crystal; symmetry; system; theory; γ_surf [J m⁻²]
AlGaAg2O4; P2/m; (11-1) face; DFT-r2SCAN; 0.9
YGaN2; Pna21; (010) surface; DFT-r2SCAN; 1.3
MgAg2O4; I41/amd; (001) face; r2SCAN+U+rVV10; 0.8
Na2Zn2S3; P21/c; (10-2) surface; DFT-r2SCAN; 0.3